Calculated properties

Within r²SCAN, Cu₃Pd₃In₂SnSb (#6) (+1.5% equibiaxial strain in (001)) is found to have a longest distance from Sb to its first shell of neighbours of 3.001 Å and a strain normal to the (001) plane of -1.296 %.

CsKWBr₆ (#216) was studied in GGA-PBEsol, where its bulk modulus equals 14 GPa.

MnIn₁₂ (#204) was studied in SevenNet-l3i5 (machine-learned potential), where its lowest optical phonon at the zone centre (negative if imaginary) equals 21.98 cm⁻¹.

Within r2SCAN+D3(BJ), carbon dioxide (CO₂) (#136) (remark: doubtful) is found to have a lattice constant a of 4.262 Å.